Task: estimate the rigid-ion Morse (force field) result for ordered Sn0.25Ge0.5Si0.25O2 [C2/m, No. 12] (uniaxial strain ∥ [001]: -0.5%).
Answer: volume 9.7 Å³/atom